compound, case, method, remark, result
"thermal ALD of Ru on Ru(0001) from Ru(CH2CHCH2)2(cod), then (CH3)2NNH2", "doses: 10 Pa for 2 s then 100 Pa for 10 s, with 5 s purges, cod: 1,5-cyclooctadiene", a mean-field microkinetic model on optB88-vdW//rev-vdW-DF2 (worse than guessing on published processes), "this model missed its lab check; the model has no sink for the precursor's carbon, so any that stays limits growth; no growth of Ru, with solid C favoured; that may be false, as this functional puts deposition too far uphill", net number of Ru atoms deposited per unit area per cycle at 100 °C 0.00 atoms/nm²; net number of Ru atoms deposited per unit area per cycle at 200 °C 0.00 atoms/nm²; net number of Ru atoms deposited per unit area per cycle at 300 °C 0.00 atoms/nm²
"thermal ALD of RuSi on Ru/Si-terminated CsCl-type RuSi(110) from Ru(chd)(CO)3, then SiH3CH3", "doses: 10 Pa for 2 s then 100 Pa for 10 s, with 5 s purges, chd: 1,3-cyclohexadiene", a mean-field microkinetic model on optB88-vdW//rev-vdW-DF2 (worse than guessing on published processes), "this model missed its lab check; growth from the precursor alone may be false; the model has no sink for the precursor's carbon, so any that stays limits growth; no growth of RuSi, with solid SiC favoured; that may be false, as this functional puts deposition too far uphill; not yet steady", net number of Ru atoms deposited per unit area per cycle at 300 °C 0.029 atoms/nm²; net number of Si atoms deposited per unit area per cycle at 300 °C 0.044 atoms/nm²